DFT results

Compound & Space group & Method & Field gradient Vzz (Zn) [×10²¹ V/m²] & Field gradient's asymmetry (Zn) & Quadrupole coupling size (Zn) [MHz] & Highest NQR line (Zn) [MHz] & Field gradient Vzz (O) [×10²¹ V/m²] & Field gradient's asymmetry (O) \\
\hline
hafnium zinc oxide Hf$_{3}$ZnO & Cmcm & r²SCAN & 6.22 & 0.52 & 18.4 & 5.26 & 1.22 & 0.68 \\